[HSE06 ΔSCF on r2SCAN+rVV10 geometries] bare monoclinic HfO2(-111), surface Hf atom (bonded to 6 O, and to I of the adsorbate; 1.4 Å below the adsorbate-free surface's top heavy atom; one of 4 alike) beside reacted TiI4 (split into I3Ti (on Hf and O) and I (on Hf)), coverage 0.76 per nm² (remark: its lab check passed, but had no case like this; its calibration, in a metal, may not carry over; other products may be lower; less sure for a transition metal in a compound): binding energy Eb of the hafnium 4f7/2 level with respect to the vacuum level of the surface without adsorbates (calibrated to one measured line) = 21.72 eV